Computed values

Within r²SCAN, an In atom (bonded to 6 O; 3.83 Å from the defect) at an O vacancy (charge 0; the missing O was bonded to 2 In and 2 Zn; nearest metals In at 1.6 Å, Zn at 1.9 Å, In at 2.2 Å, Zn at 2.7 Å and In at 3.8 Å) in amorphous In-Zn oxide (In:Zn = 5:1) (remark: such values missed their lab check, which had only other elements; a learned potential made the glass; it may ionize in a larger cell) is found to have a ¹¹⁵In nuclear quadrupole coupling constant (C_Q) of -179 MHz and an EFG asymmetry parameter η of 0.87. An In atom (bonded to 6 O; 3.91 Å from the defect) at an O vacancy (charge 0; the missing O was bonded to 3 In and 1 Ga; nearest metals In at 1.5 Å, In at 2.4 Å, Ga at 2.5 Å, In at 2.6 Å and In at 2.8 Å) in In-Ga-O in the amorphous phase (In:Ga at. ratio 3:1) was studied in LAK on r²SCAN geometries (remark: such values missed their lab check, which had only other elements; a learned potential made the glass; it may ionize in a larger cell; includes a lasting rearrangement of the glass; the sign means little, as η is near 1), where its ¹¹⁵In nuclear quadrupole coupling constant (C_Q) equals 163 MHz. An In atom (bonded to 5 O; to 6 O without the defect; 2.59 Å from the defect) at an O vacancy (charge 0; the missing O was bonded to 2 In and 1 Ga; nearest metals Ga at 1.6 Å, In at 2.0 Å, In at 2.6 Å, In at 3.1 Å and In at 3.4 Å) in amorphous In-Ga oxide (In:Ga = 2:1) was studied in r²SCAN (remark: such values missed their lab check, which had only other elements; a learned potential made the glass; the sign means little, as η is near 1), where its ¹¹⁵In nuclear quadrupole coupling constant (C_Q) equals 176 MHz and its EFG asymmetry parameter η equals 0.96.